Simulation summary

cobalt trichloride (CoCl$_{3}$) (C2/m), isolated sheet, thickness of 2 layers; rVV10; CBM depth below vacuum: 5.7 eV
ZnAuFe (P4/nmm), (100) surface, 11.8 Å thick layer; r²SCAN; net spin moment: 0.9 μ_B/atom
Sc$_{4}$GeTe$_{3}$ (Cmmm), Sb at the Ge position, on 1 of 4 sublattice sites; r²SCAN; electronic density of states near the Fermi level (within about 0.4 eV): 0.530 states/eV per atom
Nb$_{3}$HfCN$_{2}$ (Imm2); MACE-MPA-0 (machine-learned potential); Voigt–Reuss–Hill shear modulus: 113.3 GPa; Hill-averaged Young's modulus: 296.4 GPa; Poisson's ratio from the Hill-averaged bulk and shear moduli: 0.308; speed of sound (longitudinal, polycrystalline): 6.589 km s⁻¹; transverse sound velocity v$_{t}$ of the polycrystalline aggregate: 3.471 km s⁻¹; Debye temperature (elastic): 497.3 K
Ti2Se3 (R-3c); SCAN+rVV10; electronic density of states near the Fermi level (within about 0.2 eV): 0.589 states/eV per atom
Al$_{3}$Sc$_{2}$Ge$_{2}$ (C2/m); MACE-MPA-0 (machine-learned potential); formation energy from the elements: -0.5 eV atom⁻¹
Al$_{2}$Nb$_{2}$Ti (P4/mbm), neutral missing Ti atom, 30-atom cell, μ$_{i}$ = μ$_{i}$(pure element); r2SCAN+SOC; defect formation energy: 4.0 eV
BeHg3Te4 (P-43m); r²SCAN; calculated band gap E$_{g}$: 0.5 eV
anti-PbCl2-type rubidium telluride, (010) surface, 11.0 Å thick layer; BEEF-vdW; CBM depth below vacuum: 2.3 eV [measured: Rb2Te (phase not stated): electron affinity = 0.5 eV]
Ir$_{3}$Ca$_{2}$Si (R$\bar{3}$m), neutral missing Ca atom, 24-atom cell, μ$_{i}$ = μ$_{i}$(pure element); optB86b-vdW (remark: doubtful: it includes the strain energy of another functional's geometry); defect formation energy: 3.2 eV
Ta6WC7 (C2/m), (100) surface, 9.8 Å film; GGA-PBEsol; electronic density of states near the Fermi level (within about 0.2 eV): 0.408 states/eV per atom
ZnNi$_{2}$Mo (P4/mmm), (110) surface, 7.4 Å thick layer; BEEF-vdW (remark: doubtful: it includes the strain energy of another functional's geometry); surface formation energy: 2.1 J/m^2
NiPt$_{2}$Ti$_{3}$Si$_{3}$ (Imm2); r2SCAN+rVV10; directionally averaged hole effective mass (harmonic mean): 1.174 m_0
ordered Hf$_{1.5}$Zr$_{0.5}$CN (R3m), neutral missing Hf atom (site 3 of 3), 32-atom cell, μ$_{i}$ = μ$_{i}$(pure element); HSE (remark: doubtful: it includes the strain energy of another functional's geometry); defect formation energy: 5.7 eV
Y3RuGa3Ge2 (P-62m), (10-10) surface, 17.9 Å film; WC (remark: doubtful: it includes the strain energy of another functional's geometry); surface formation energy: 1.4 J/m^2
In$_{3}$Te (R$\bar{3}$m), neutral interstitial C atom, 28-atom cell, μ$_{i}$ = μ$_{i}$(pure element); r²SCAN; defect formation energy: 2.7 eV
tin sesquisulfide (Sn$_{2}$S$_{3}$), neutral antisite Sn on the S sublattice (3-fold site) in a sheet, supercell of 30 atoms; GGA-PBEsol (remark: doubtful); E$_{vac}$ − E$_{VBM}$: 5.2 eV
Mg14GaSn (Amm2), neutral H interstitial, 32-atom cell, from the pure elements; DFT-LDA (remark: doubtful: it includes the strain energy of another functional's geometry); defect formation energy: 0.5 eV
Hf2PtS4Se2 (P3m1), neutral S vacancy (site 4 of 4), 36-atom cell, from the pure elements; PET-OMat-S+D3(BJ) (machine-learned potential); defect formation energy: 4.2 eV
ordered Cd$_{0.8}$Zn$_{0.2}$Se$_{0.8}$S$_{0.2}$ (P1); Stillinger-Weber (force field); cell volume per atom: 26 Å³ per atom
Cu$_{3}$Pd$_{3}$Cr (P6$_{3}$/m), (0001) surface, 6.6 Å thick layer; GGA-PBEsol (remark: not the ground state); surface formation energy: 1.6 J/m^2
Ir$_{4}$ScSr$_{2}$Ge$_{3}$ (P$\bar{4}$m2), In at the Ge position (4-fold site), on 1 of 12 sublattice sites; HSE; ΔE$_{sub}$: -0.5 eV
niobium dioxide (NbO$_{2}$) (P2$_{1}$/c), (001) surface, 10.1 Å thick layer; vdW-DF-cx; CBM depth below vacuum: 4.3 eV
ordered CdTe$_{0.25}$Se$_{0.5}$S$_{0.25}$ (Pm); r²SCAN; cell volume per atom: 29 Å³ per atom
ZrHf$_{2}$Co$_{6}$Si$_{6}$ (Fmmm), Bi at the Si position (site 2 of 2), on 1 of 18 sublattice sites; r2SCAN+rVV10; electronic density of states near the Fermi level (within about 0.4 eV): 0.513 states/eV per atom
Ca2Ir4ZnGe3 (C222), Ga substituting for Ge (5-fold site), 1 in 9; r²SCAN; electronic density of states near the Fermi level (within about 0.4 eV): 0.340 states/eV per atom
Zr$_{3}$O (P6$_{3}$22), Nb at the Zr position, on 1 of 18 sublattice sites; r²SCAN; ΔE$_{sub}$: 0.8 eV
BeNaP (P6$_{3}$/mmc), (11$\bar{2}$0) surface, 7.3 Å thick layer; HSE; calculated band gap E$_{g}$: 2.5 eV
MnNb$_{4}$Ta$_{3}$ (P4/mmm); r2SCAN+rVV10 (remark: doubtful: a missing or small moment may come from starting with too little spin, or none); formation energy from the elements: 0.0 eV atom⁻¹
Ga$_{3}$B$_{5}$N$_{4}$As$_{4}$ (Cm); AM05 (remark: doubtful); electronic density of states near the Fermi level (within about 0.4 eV): 0.130 states/eV per atom
Hg$_{5}$CdS$_{2}$Te$_{4}$ (P3m1); N12-SX; calculated occupied-unoccupied gap: 0.000 eV
Nb3Mo13 (Amm2), neutral Mo vacancy (site 5 of 7), 32-atom cell, Mo-rich; GGA-PBEsol; defect formation energy: 3.4 eV